Relaxed structures from a DFT study of these cases:
- the reaction La* + Cl* + NH3(g) → La(NH2)* + HCl(g) at a top La atom (originally bonded to 8 Cl) on LaCl3(10-10)
- the reaction La(NH2)* + 2 Cl* → La vacancy + LaCl2(NH2)(g) at a top La atom (originally bonded to 8 Cl) on LaCl3(10-10)
- the reaction La* + 3 Cl* → La vacancy + LaCl3(g) at a top La atom (originally bonded to 8 Cl) on LaCl3(10-10)
- the reaction La* + 3 Cl* + NH3(g) → La vacancy + LaCl2(NH2)(g) + HCl(g) at a top La atom (originally bonded to 8 Cl) on LaCl3(10-10)
- the etch reaction LaCl3(s) + NH3(g) → LaCl2(NH2)(g) + HCl(g) of bulk LaCl3 (P63/m)
- a top La atom (originally bonded to 8 Cl) carrying 1 NH2 (the surface has 1 Cl fewer) on LaCl3(10-10)

They can include metastable forms and reference structures, such as a clean host or a free molecule. Learned potentials proposed many of the starting structures, and made any amorphous part.

A slab (71 Cl, 2 H, 24 La and 1 N atoms), relaxed in r2SCAN+rVV10 with the first 24 atoms held:
98
Lattice="14.9225 0 0 7.4612 13.1115 0 0 0 32.5" pbc="T T F"
Cl 4.605 1.092 6.001
Cl 12.065 1.092 6
Cl 4.604 5.463 6
Cl 12.065 5.463 6
Cl 12.065 9.834 6
Cl 19.526 9.833 6.001
Cl 1.692 1.092 7.381
Cl 9.152 1.092 7.381
Cl 9.153 5.463 7.381
Cl 16.614 5.463 7.381
Cl 9.153 9.833 7.381
Cl 16.614 9.833 7.381
La 3.735 3.277 7.649
La 11.196 3.277 7.649
La 11.196 7.648 7.649
La 18.657 7.647 7.649
La 11.196 12.018 7.649
La 18.657 12.018 7.649
Cl 6.613 3.278 7.957
Cl 14.074 3.277 7.956
Cl 6.613 7.648 7.957
Cl 14.074 7.648 7.956
Cl 14.074 12.018 7.957
Cl 21.535 12.018 7.956
Cl 4.497 1.095 9.484
Cl 11.96 1.091 9.485
Cl 4.498 5.464 9.484
Cl 11.96 5.461 9.484
Cl 11.958 9.83 9.484
Cl 19.421 9.835 9.485
La 7.425 1.096 9.765
La 14.892 1.092 9.771
La 7.428 5.464 9.772
La 14.889 5.461 9.772
La 7.431 9.833 9.771
La 14.886 9.829 9.765
Cl 1.936 3.279 9.969
Cl 9.396 3.278 9.969
Cl 9.397 7.646 9.969
Cl 16.856 7.647 9.969
Cl 9.401 12.018 9.968
Cl 16.852 12.018 9.971
Cl 6.285 3.283 11.387
Cl 13.75 3.273 11.389
Cl 13.746 7.643 11.387
Cl 6.29 7.652 11.39
Cl 13.733 12.018 11.375
Cl 21.224 12.018 11.384
Cl 1.189 1.096 12.471
Cl 8.619 1.1 12.463
Cl 8.633 5.462 12.474
Cl 16.093 5.463 12.473
Cl 8.651 9.829 12.471
Cl 16.08 9.825 12.464
Cl 5.521 1.101 13.885
Cl 13.013 1.068 13.886
Cl 5.528 5.467 13.89
Cl 12.989 5.458 13.89
Cl 12.982 9.825 13.884
Cl 20.474 9.857 13.886
La 7.496 3.278 14.092
La 14.958 3.278 14.093
La 7.497 7.648 14.093
La 14.957 7.647 14.092
La 7.522 12.019 14.086
La 14.939 12.018 14.054
Cl 17.884 12.018 14.27
Cl 2.966 3.293 14.38
Cl 10.41 3.259 14.368
Cl 10.427 7.632 14.381
Cl 17.872 7.666 14.368
Cl 10.437 12.019 14.375
Cl 8.304 1.036 15.912
Cl 0.863 1.097 15.905
Cl 8.313 5.454 15.909
Cl 15.775 5.471 15.908
Cl 8.324 9.828 15.905
Cl 15.765 9.888 15.913
La 11.185 0.999 16.189
La 3.728 1.106 16.208
La 11.189 5.424 16.206
La 3.728 5.501 16.206
La 11.189 9.819 16.209
La 18.646 9.926 16.189
Cl 5.777 3.279 16.477
Cl 13.237 3.266 16.47
Cl 13.238 7.646 16.477
Cl 5.775 7.66 16.47
Cl 13.223 12.018 16.47
Cl 20.749 12.018 16.533
N 17.96 12.018 17.455
H 16.965 12.019 17.682
Cl 10.321 3.221 17.849
Cl 17.784 7.704 17.85
Cl 2.869 3.299 17.858
Cl 10.331 7.628 17.859
Cl 10.323 12.018 17.858
H 18.435 12.018 18.36

A slab (71 Cl, 2 H, 24 La and 1 N atoms), relaxed in r2SCAN+rVV10 with the first 24 atoms held:
98
Lattice="14.9225 0 0 7.4612 13.1115 0 0 0 32.5" pbc="T T F"
Cl 4.605 1.092 6.001
Cl 12.065 1.092 6
Cl 4.604 5.463 6
Cl 12.065 5.463 6
Cl 12.065 9.834 6
Cl 19.526 9.833 6.001
Cl 1.692 1.092 7.381
Cl 9.152 1.092 7.381
Cl 9.153 5.463 7.381
Cl 16.614 5.463 7.381
Cl 9.153 9.833 7.381
Cl 16.614 9.833 7.381
La 3.735 3.277 7.649
La 11.196 3.277 7.649
La 11.196 7.648 7.649
La 18.657 7.647 7.649
La 11.196 12.018 7.649
La 18.657 12.018 7.649
Cl 6.613 3.278 7.957
Cl 14.074 3.277 7.956
Cl 6.613 7.648 7.957
Cl 14.074 7.648 7.956
Cl 14.074 12.018 7.957
Cl 21.535 12.018 7.956
Cl 4.499 1.091 9.484
Cl 11.958 1.093 9.484
Cl 4.498 5.462 9.484
Cl 11.956 5.461 9.484
Cl 11.96 9.837 9.487
Cl 19.422 9.83 9.485
La 7.43 1.08 9.761
La 14.887 1.094 9.775
La 7.427 5.467 9.751
La 14.887 5.463 9.774
La 7.429 9.838 9.771
La 14.89 9.834 9.785
Cl 1.935 3.277 9.973
Cl 9.391 3.279 9.962
Cl 16.856 7.641 9.971
Cl 9.396 7.65 9.967
Cl 9.395 12.024 9.971
Cl 16.866 12.016 9.971
Cl 6.277 3.275 11.372
Cl 13.744 3.276 11.387
Cl 6.29 7.643 11.381
Cl 13.736 7.644 11.392
Cl 13.777 12.031 11.394
Cl 21.206 12.017 11.389
Cl 8.634 5.462 12.446
Cl 1.16 1.096 12.487
Cl 8.669 1.114 12.458
Cl 16.079 5.452 12.484
Cl 8.64 9.844 12.469
Cl 16.088 9.813 12.472
Cl 5.562 1.091 13.886
Cl 12.968 1.092 13.884
Cl 5.53 5.439 13.879
Cl 12.969 5.454 13.89
Cl 20.467 9.801 13.878
Cl 13.007 9.862 13.922
La 7.49 3.281 14.012
La 14.925 3.271 14.11
La 7.508 7.653 14.072
La 14.945 7.654 14.09
La 7.473 12.023 14.101
La 15.033 12.091 14.138
Cl 10.361 3.265 14.344
Cl 17.94 11.918 14.312
Cl 2.973 3.262 14.387
Cl 10.431 7.644 14.361
Cl 17.887 7.622 14.371
Cl 10.425 12.022 14.374
N 8.531 0.744 15.798
Cl 0.836 1.097 15.924
Cl 15.775 5.442 15.912
Cl 8.293 5.462 15.859
Cl 8.317 9.829 15.896
Cl 15.785 9.82 15.915
La 11.019 1.041 16.134
La 3.73 1.068 16.198
La 3.739 5.448 16.199
La 11.162 5.444 16.203
La 11.199 9.825 16.202
La 18.666 9.793 16.203
H 7.964 1.464 16.257
H 8.474 0.018 16.527
Cl 5.899 3.16 16.464
Cl 13.148 3.276 16.476
Cl 5.783 7.621 16.47
Cl 13.224 7.631 16.481
Cl 20.657 11.995 16.465
Cl 13.259 12.063 16.515
Cl 10.152 3.24 17.781
Cl 10.301 7.636 17.841
Cl 2.958 3.271 17.868
Cl 17.793 7.599 17.857
Cl 17.747 11.934 17.873
Cl 10.322 12.002 17.852

A slab (71 Cl, 2 H, 24 La and 1 N atoms), relaxed in r2SCAN+rVV10 with the first 24 atoms held:
98
Lattice="14.9225 0 0 7.4612 13.1115 0 0 0 32.5" pbc="T T F"
Cl 4.605 1.092 6.001
Cl 12.065 1.092 6
Cl 4.604 5.463 6
Cl 12.065 5.463 6
Cl 12.065 9.834 6
Cl 19.526 9.833 6.001
Cl 1.692 1.092 7.381
Cl 9.152 1.092 7.381
Cl 9.153 5.463 7.381
Cl 16.614 5.463 7.381
Cl 9.153 9.833 7.381
Cl 16.614 9.833 7.381
La 3.735 3.277 7.649
La 11.196 3.277 7.649
La 11.196 7.648 7.649
La 18.657 7.647 7.649
La 11.196 12.018 7.649
La 18.657 12.018 7.649
Cl 6.613 3.278 7.957
Cl 14.074 3.277 7.956
Cl 6.613 7.648 7.957
Cl 14.074 7.648 7.956
Cl 14.074 12.018 7.957
Cl 21.535 12.018 7.956
Cl 4.499 1.093 9.483
Cl 11.958 1.091 9.484
Cl 4.498 5.458 9.487
Cl 11.961 5.465 9.485
Cl 11.959 9.834 9.485
Cl 19.417 9.834 9.484
La 7.43 1.103 9.761
La 14.888 1.09 9.775
La 7.429 5.462 9.784
La 14.89 5.458 9.772
La 7.426 9.833 9.774
La 14.888 9.829 9.752
Cl 1.933 3.272 9.971
Cl 9.404 3.28 9.97
Cl 16.857 7.645 9.968
Cl 9.395 7.655 9.971
Cl 9.395 12.019 9.973
Cl 16.853 12.017 9.962
Cl 6.315 3.264 11.393
Cl 13.744 3.278 11.389
Cl 6.275 7.651 11.392
Cl 13.75 7.653 11.382
Cl 13.741 12.022 11.374
Cl 21.204 12.018 11.388
Cl 16.093 9.835 12.448
Cl 1.159 1.089 12.487
Cl 8.671 1.07 12.456
Cl 8.626 5.481 12.471
Cl 16.098 5.451 12.47
Cl 8.618 9.843 12.485
Cl 5.559 1.091 13.884
Cl 12.967 1.091 13.884
Cl 5.544 5.432 13.921
Cl 13.002 5.494 13.878
Cl 20.431 9.838 13.891
Cl 12.992 9.861 13.882
La 14.958 12.022 14.017
La 7.567 3.204 14.134
La 14.932 3.273 14.102
La 7.484 7.64 14.09
La 14.967 7.644 14.073
La 7.463 12.023 14.109
Cl 10.474 3.372 14.312
Cl 17.829 12.024 14.337
Cl 2.963 3.273 14.375
Cl 17.891 7.649 14.361
Cl 10.427 7.673 14.371
Cl 10.432 12.032 14.388
N 8.523 1.426 15.79
Cl 0.835 1.086 15.924
Cl 8.322 5.474 15.913
Cl 15.777 5.466 15.896
Cl 15.755 9.835 15.859
Cl 8.314 9.851 15.912
La 11.015 1.136 16.13
La 3.728 1.115 16.198
La 3.737 5.468 16.201
La 11.202 5.499 16.202
La 11.201 9.847 16.198
La 18.624 9.847 16.203
H 7.946 0.723 16.263
H 8.484 2.161 16.511
Cl 5.796 3.229 16.515
Cl 13.192 3.299 16.465
Cl 5.762 7.661 16.482
Cl 13.244 7.673 16.47
Cl 20.61 12.018 16.476
Cl 13.358 12.136 16.466
Cl 17.763 7.658 17.842
Cl 17.611 12.054 17.778
Cl 2.86 3.292 17.853
Cl 10.278 3.353 17.867
Cl 10.333 7.692 17.856
Cl 10.417 12.023 17.868

A slab (71 Cl, 2 H, 24 La and 1 N atoms), relaxed in r2SCAN+rVV10 with the first 24 atoms held:
98
Lattice="14.9225 0 0 7.4612 13.1115 0 0 0 32.5" pbc="T T F"
Cl 4.605 1.092 6.001
Cl 12.065 1.092 6
Cl 4.604 5.463 6
Cl 12.065 5.463 6
Cl 12.065 9.834 6
Cl 19.526 9.833 6.001
Cl 1.692 1.092 7.381
Cl 9.152 1.092 7.381
Cl 9.153 5.463 7.381
Cl 16.614 5.463 7.381
Cl 9.153 9.833 7.381
Cl 16.614 9.833 7.381
La 3.735 3.277 7.649
La 11.196 3.277 7.649
La 11.196 7.648 7.649
La 18.657 7.647 7.649
La 11.196 12.018 7.649
La 18.657 12.018 7.649
Cl 6.613 3.278 7.957
Cl 14.074 3.277 7.956
Cl 6.613 7.648 7.957
Cl 14.074 7.648 7.956
Cl 14.074 12.018 7.957
Cl 21.535 12.018 7.956
Cl 4.503 1.093 9.488
Cl 11.955 1.091 9.484
Cl 4.499 5.461 9.482
Cl 11.958 5.467 9.481
Cl 11.961 9.835 9.49
Cl 19.414 9.827 9.477
La 7.427 9.829 9.744
La 7.434 1.093 9.77
La 14.887 1.102 9.773
La 7.427 5.462 9.764
La 14.887 5.46 9.791
La 14.888 9.829 9.777
Cl 1.934 3.285 9.976
Cl 9.398 3.286 9.97
Cl 9.396 7.642 9.965
Cl 16.852 7.642 9.98
Cl 9.398 12.02 9.962
Cl 16.858 12.016 9.972
Cl 21.212 11.986 11.335
Cl 6.298 3.284 11.388
Cl 13.727 3.29 11.39
Cl 6.27 7.645 11.371
Cl 13.733 7.643 11.411
Cl 13.771 12.03 11.4
Cl 8.631 9.818 12.434
Cl 1.169 1.093 12.458
Cl 8.669 1.12 12.474
Cl 8.625 5.488 12.483
Cl 16.034 5.45 12.521
Cl 16.097 9.824 12.48
Cl 12.958 0.986 13.717
Cl 5.56 1.119 13.879
Cl 5.507 5.46 13.894
Cl 20.421 9.833 13.856
Cl 13.022 9.856 13.898
Cl 12.963 5.46 14.008
La 7.51 11.993 14.011
La 7.51 3.291 14.086
La 14.956 7.645 14.109
La 7.437 7.672 14.066
La 15.006 12.045 14.099
La 14.838 3.202 14.175
Cl 10.395 7.738 14.316
Cl 10.474 12.024 14.319
Cl 2.92 3.282 14.401
Cl 10.455 3.379 14.396
Cl 17.859 7.636 14.393
Cl 17.892 12.008 14.361
Cl 0.928 0.97 15.865
Cl 8.386 1.169 15.902
Cl 8.258 5.51 15.928
Cl 15.774 9.846 15.92
Cl 8.308 9.865 15.861
Cl 15.701 5.436 15.976
La 11.355 1.179 16.12
La 3.774 1.118 16.185
N 13.364 2.748 16.196
La 3.682 5.466 16.215
La 11.064 5.677 16.17
La 11.193 9.926 16.181
La 18.647 9.873 16.219
Cl 20.741 12.03 16.417
Cl 5.771 3.304 16.483
Cl 5.748 7.674 16.467
Cl 13.186 7.712 16.51
Cl 13.273 12.069 16.477
H 14.038 2.182 16.719
H 13.212 3.521 16.842
Cl 10.232 7.786 17.848
Cl 17.864 12.073 17.834
Cl 2.846 3.254 17.865
Cl 10.737 3.479 17.869
Cl 17.769 7.657 17.862
Cl 10.357 12.054 17.859

A molecule (2 Cl, 2 H, 1 La and 1 N atoms), relaxed in r2SCAN+rVV10:
6
pbc="F F F"
La -0.851 -0.177 0.427
Cl -0.754 -2.328 1.915
Cl -2.141 2.032 0.972
N 0.914 0.099 -0.885
H 1.655 -0.574 -1.053
H 1.177 0.948 -1.376
